Crystal; Symmetry; Functional; Result; experiment
Cu₂ZnSbSe₄; I-42m; r²SCAN; "density 5.51 g cm⁻³; energy above the lowest-energy combination of other phases 69 meV per atom; cohesive energy 3.06 eV atom⁻¹; Fermi-level density of states 0.44 per eV per atom"; -
AsSeI; P2₁/c; r²SCAN+rVV10; εs 17.7; -
ScAlCl₆; R3; HSE06; calculated smallest direct gap 5.40 eV; -
LiMgPdSn; F-43m; r²SCAN; intrinsic resistivity at 300 K 8.3 μΩ·cm; -
PSF₃; P-3m1; r²SCAN+rVV10; V/N 20.7 A^3/atom; -
LiAu₅; P-62m; PBEsol; electrical resistivity of a square nanowire 8 nm wide at room temperature 14.6 μΩ·cm; -
NaSnCl3; Pnma; r²SCAN+rVV10; "density 3.23 g cm⁻³; energy above the lowest-energy combination of other phases 4 meV per atom; cohesive energy 3.30 eV atom⁻¹"; -
KIO₃; P2₁/m; r²SCAN; formation energy -0.96 eV atom⁻¹; formation enthalpy -508.2 kJ/mol (monoclinic, 298 K)